DFT results

hybrid DFT (HSE06) predicts that a P atom occupying a Si lattice site adjacent to a P atom occupying a Si lattice site in β-Si₃N₄ (space group P6₃/m, #176) (remark: P_Si–P_Si(-6) may not be converged; some electrons of P_Si–P_Si(-6) may be the host's own; shallow levels aren't counted) has a lowest stable charge of -6 e.
hybrid DFT (HSE06) gives an O atom occupying a Cl lattice site in SiS2-type BeCl₂ a transition level above valence band (+1/0) of 1.37 eV, a transition level below conduction band (+1/0) of 6.48 eV, a transition level above valence band (0/-1) of 2.56 eV and a transition level below conduction band (0/-1) of 5.29 eV.
r²SCAN with HSE06 band edges gives F on Se's site in Al2Se3 (space group Cc) (site 4a at 0.2 0.09 0.63) an emission width at 300 K (hole capture at charge 0) of 0.61 eV.
hybrid DFT (HSE06) predicts that a C atom occupying an Al lattice site adjacent to a vacancy on the O sublattice in α-Al₂O₃ (remark: C_Al–v_O(-1) can rearrange into a lower defect; C_Al–v_O can rearrange into a lower defect) has a binding energy (positive if they attract) (C_Al(-1) + v_O(0) → C_Al–v_O(-1)) of 2.51 eV.
DFT (r2SCAN) gives the (110) surface of L12 TiPd3 (space group Pm-3m) (ending in half a plane of Pd over TiPd) a tensile surface stress averaged over directions of 0.8 N/m.
r²SCAN with HSE06 band edges gives a vacancy on the O sublattice in tuite (Ca₃(PO₄)₂) (lattice site 18h, frac. coords 0.16 0.84 0.57, in the growth limit where the defect forms most readily) (remark: further charges may be stable) a formation energy with Fermi level at valence band top (charge +2) of -5.55 eV, a formation energy with Fermi level at valence band top (charge +1) of -1.64 eV and a formation energy with Fermi level at valence band top (charge 0) of 1.26 eV.
r²SCAN with HSE06 band edges predicts that a vacancy on the F sublattice in ZnTiF₆ (space group R3̄, #148) has a transition level above valence band (+1/0) of 5.48 eV, a transition level below conduction band (+1/0) of 1.06 eV, a transition level above valence band (0/-1) of 6.33 eV and a transition level below conduction band (0/-1) of 0.22 eV.
r²SCAN with HSE06 band edges gives an Al atom occupying a Sn lattice site in nordenskiöldine (CaSn(BO₃)₂) (remark: further charges may be stable) a transition level above valence band (0/-1) of 1.79 eV and a transition level below conduction band (0/-1) of 4.09 eV.
r²SCAN+rVV10 with HSE06 band edges predicts that a Mg atom occupying a Dy lattice site in Cs₃Tb₂DyS₆ (space group C2/m, #12) (remark: further charges may be stable; 4f levels left out) has a transition level above valence band (+1/0) of 0.51 eV, a transition level below conduction band (+1/0) of 2.48 eV, a transition level above valence band (0/-1) of 0.64 eV and a transition level below conduction band (0/-1) of 2.35 eV.
DD-RSH-CAM gives a Ga atom occupying a Sb lattice site in orthorhombic Sb₂Se₃ (space group Pnma, #62) (direct coordinates 0.36 0.25 0.96, Wyckoff symbol 4c) (remark: further charges may be stable) a transition level above valence band (0/-2) of 1.27 eV and a transition level below conduction band (0/-2) of 0.11 eV.
r²SCAN with HSE06 band edges gives a Sr self-interstitial in SrAl₄O₇ (space group C2/c, #15) (remark: further charges may be stable) a unpaired electrons (charge +2) of 0.00 and a unpaired electrons (charge +1) of 1.
r²SCAN with HSE06 band edges predicts that a Br atom occupying a Cl lattice site in Hg₂P₃Cl (space group C2/c, #15) (in the growth regime where the defect forms most readily) has a formation energy with Fermi level in mid gap of 0.02 eV.
hybrid DFT (HSE06) predicts that an O self-interstitial in M-YTaO₄ (remark: further charges may be stable) has a transition level above valence band (+2/0) of 0.81 eV, a transition level below conduction band (+2/0) of 4.90 eV, a transition level above valence band (0/-2) of 2.87 eV and a transition level below conduction band (0/-2) of 2.84 eV.
PBE0 predicts that a Nb atom occupying a Sn lattice site adjacent to a vacancy on the Sn sublattice in cassiterite (SnO₂) (remark: Nb_Sn–v_Sn can rearrange into a lower defect; v_Sn(-4) may not be converged; v_Sn can rearrange into a lower defect) has a binding energy (positive if they attract) (Nb_Sn(+1) + v_Sn(-4) → Nb_Sn–v_Sn(-3)) of 3.21 eV.
DFT (r2SCAN) predicts that a (111)-oriented Y₃GaN surface (space group Pm3̄m, #221) (a half-occupied layer of N termination above Y₃Ga) has a work function of 3.91 eV.
DFT (r2SCAN) predicts that a (201̄)-oriented Sr₉Cu₂Zn₄O₁₄ surface (space group C2/m, #12) (a half-occupied layer of Sr termination above SrZn) has an outer atoms move out from slab middle (Sr) of -0.23 Å.
hybrid DFT (HSE06) predicts that the (11-22) surface of Al2(HPO3)3 (space group P63/m) (ending in H over 2 O (out of PO3), Al2HPO2 (out of Al2HP2O2), O, P (out of Al2HP2O2), PO (out of PO3), H and 2 O, from the bulk band edges) has an electron affinity of 0.07 eV.
hybrid DFT (HSE06) predicts that a (21̄1̄3)-oriented BiMg₂MnO₆ surface (space group R3, #146) (Bi termination above 2 O, from the bulk band edges) has an ionization potential of 4.55 eV.
r²SCAN with HSE06 band edges predicts that a Br atom occupying an O lattice site in ferroelectric orthorhombic HfO₂ (4a site at x = 0.13, y = 0.43, z = 0.36, growth conditions giving the lowest defect formation energy) (remark: further charges may be stable) has a formation energy with Fermi level in mid gap of 2.55 eV.
DFT (r2SCAN) gives a (110)-oriented Nb₃Cr₃C surface (space group Fd3̄m, #227) (Cr termination above Nb₂Cr₃C) a work function of 3.78 eV.
DFT (r2SCAN) gives a (001)-oriented FePSe surface (space group P2₁/c, #14) (P termination above Se, from the bulk band edges) an electron affinity of 5.04 eV.
r²SCAN+rVV10 gives a (001)-oriented SrSnO₂ surface (space group Pmmn, #59) (Sn termination above 2 O) an outer atoms move out from slab middle (Sn) of 0.02 Å.
hybrid DFT (HSE06) gives a Mg atom occupying a Ti lattice site adjacent to a Mg atom occupying a Ti lattice site in anatase (TiO₂) (remark: the host may rearrange around Mg_Ti–Mg_Ti(0); the host may rearrange around Mg_Ti(+2)) a binding energy (positive if they attract) (Fermi level at the host's own trapped hole's level) of 0.26 eV.
r²SCAN with HSE06 band edges predicts that a F atom occupying an O lattice site in inverse spinel MgGa₂O₄ (space group Imma, #74) (lattice site 8h, frac. coords 0 0.01 0.24, in the growth limit where the defect forms most readily) has a formation energy with Fermi level in mid gap of -0.40 eV.
r²SCAN+U gives a (010)-oriented BaMn₂O₃ surface (space group Immm, #71) (BaMn₂O₃ termination above BaMn₂O₃) a moment within spheres of topmost atoms (Mn) of 3.96 μB.
r²SCAN+U predicts that a (111̄)-oriented BaW₂O₆ surface (space group C2/m, #12) (2 O termination above W) has a moment within spheres of topmost atoms (W) of 0.35 μB.
r²SCAN with HSE06 band edges gives a vacancy on the O sublattice in orthorhombic CaSnO₃ (8d: 0.2, 0.55, 0.7) a zero phonon line (hole capture at charge +1) of 2.86 eV, a relaxation energy (hole capture at charge +1) of 1.07 eV, a mean phonon energy (hole capture at charge +1) of 47 meV, a lower bound on the Huang Rhys factor (hole capture at charge +1) of 22.6, a classical barrier to nonradiative capture (hole capture at charge +1) of 0.75 eV and an emission peak if radiative (hole capture at charge +1) of 1.79 eV.
DFT (r2SCAN) gives the dilute limit of Au doping in Sc₃CoGa₅ (space group P6̄2m, #189) (remark: it replaces Co; with a chemical potential of -0.62 eV for the replaced atom) a heat of solution from its element of -1.61 eV.
DFT (r2SCAN) predicts that a (100)-oriented zinc-blende MgS surface (a half-occupied layer of Mg termination above S) has a surface energy of 1.11 J/m2.
r²SCAN+rVV10 gives a (310)-oriented Cd₂ZnTe₂Se surface (space group Cmc2₁, #36) (CdTe termination above CdZnTeSe, from the bulk band edges) an ionization potential of 5.62 eV.
hybrid DFT (HSE06) gives a Sb atom occupying a Te lattice site in paratellurite (TeO₂) an emission width at 300 K (electron capture at charge 0) of 0.67 eV.
DFT (r2SCAN) gives a neutral vacancy on the F sublattice in BaMgF₄ (space group Cmc2₁, #36) (4a site (0, 0.33, 0.77), F-rich conditions) a unrelaxed formation energy of 6.93 eV and a change of net moment of 1 μB.